NbCuGe (No. 129) by r²SCAN -> shear modulus 83 GPa, Young's modulus 215 GPa
MgHg$_2$Te$_3$ (No. 9) by Boltzmann equation in r2SCAN+rVV10 -> ratio of the best direction's lattice thermal conductivity to the worst's at 300 K by the Boltzmann equation in r2SCAN 1.20, lattice thermal conductivity in its worst direction at 300 K by the Boltzmann equation in r2SCAN 0.40 W/(m K), mean width of the phonons, as a share of their frequency, at 300 K by the Boltzmann equation in r2SCAN 7.62 %, mean lattice thermal conductivity at 300 K by the Boltzmann equation in r2SCAN 0.44 W/(m K)
SnSe$_2$ (No. 166) by r2SCAN+rVV10 -> formation energy -0.44 eV per atom [lab value: SnSe2 (P-3m1): formation enthalpy -124.7 kJ/mol (298 K)]
CdZnGe2P4 (I-4) by TASK -> theoretical excess of the least direct gap over the band gap in TASK 0.20 eV